DFT results

Crystal	Functional	Remark	Result
addition MoOF4(g) + H2O(g) → Mo(OH)2F4(g)	PW6B95-D3(BJ)//ωB97X-D3(BJ)	not checked against measurements	298 K reaction enthalpy 37.7 kJ mol⁻¹
gas-phase reaction AlH2(NiPr2) → AlH3 + iPrN=CMe2	PBE0-D3(BJ)	not checked against measurements	ΔH_298K for the reaction 164.9 kJ mol⁻¹; entropy change of the reaction at 298 K and 1 bar 171 J/(mol K)
the gas-phase reaction IrCl(PF3)2 + H2 → IrH(PF3)2 + HCl	ωB97M(2)//PBE0-D3(BJ)	not checked against measurements	ΔH_298K for the reaction 123.1 kJ mol⁻¹
the gas-phase silylation Pt(CH3)3Cp + SiH4 → Pt(SiH3)(CH3)3 + CpH	PBE0-D3(BJ)//ωB97X-D3(BJ)	not checked against measurements; a species has a lower, rearranged form	298 K reaction enthalpy 67.9 kJ mol⁻¹
the gas-phase reaction CrO2(NMe2)2 → CrO2H(NMe2) + MeN=CH2	r²SCAN-D4//PBE0-D3(BJ)	not checked against measurements	ΔH_298K for the reaction 166.5 kJ mol⁻¹
gas-phase reaction SiMe3(iBu) → SiHMe3 + Me2C=CH2	PBE0-D3(BJ)	not checked against measurements	ΔH_298K for the reaction 114.1 kJ mol⁻¹; entropy change of the reaction at 298 K and 1 bar 162 J/(mol K)
metathesis reaction SiHCl3 + BH3 → SiH2Cl2 + BH2Cl in the gas phase	PBE0-D3(BJ)//ωB97X-D3(BJ)	not checked against measurements	298 K reaction enthalpy -8.4 kJ mol⁻¹
the gas-phase ligand exchange MoF6 + Al(CH3)3 → Mo(CH3)F5 + Al(CH3)2F	ωB97M-V//ωB97X-D3(BJ)	not checked against measurements	298 K reaction enthalpy -80.0 kJ mol⁻¹; ΔG of reaction at 100 °C and 1 bar -86.8 kJ mol⁻¹; ΔG of reaction at 200 °C and 1 bar -88.9 kJ mol⁻¹; ΔG of reaction at 300 °C and 1 bar -91.0 kJ mol⁻¹; ΔG of reaction at 400 °C and 1 bar -93.2 kJ mol⁻¹
gas-phase reaction TeH(OSiMe3) → Te + SiMe3(OH)	CCSD(T)//PBE0-D3(BJ)	not checked against measurements; spin-orbit coupling is treated only roughly	ΔH_298K for the reaction 41.3 kJ mol⁻¹
insertion channel of the gas-phase SiH2 + MoCl4 reaction leading to Mo(SiH2Cl)Cl3	CCSD(T)//ωB97X-D3(BJ)	the same calculation in ωB97M-V missed its lab check on transition metals' reaction enthalpies	298 K reaction enthalpy -240.8 kJ mol⁻¹
the gas-phase reaction Zn(C2H5)Br → Zn(C2H5) + Br	ωB97M-V//PBE0-D3(BJ)	not checked against measurements	ΔH_298K of reaction 390.2 kJ mol⁻¹
metathesis reaction CuCl + SiH(CH3)3 → CuH + SiCl(CH3)3 in the gas phase	PW6B95-D3(BJ)//ωB97X-D3(BJ)	not checked against measurements	298 K reaction enthalpy 5.6 kJ mol⁻¹